DFT results

Formula	System	Method	Remark	Spin density integrated over the atom's Voronoi cell [electrons]	Local s-channel spin population (PAW-sphere projection) [electrons]	PAW-sphere p spin population of the atom [electrons]	Nd↑ − Nd↓ in the atom's PAW sphere [electrons]
diamond-cubic germanium	substitutional Ag impurity, at the measured lattice, charge -2, spin 1/2, about Cs symmetry, nucleus: Ge with 4 Ge at 2.45 to 2.46 Å, 6.09 Å from the atom with the most spin, mean of 2 alike	HSE06	probably depends on the cell's size; sensitive to the k-mesh	0.034	0.004	0.017	0.002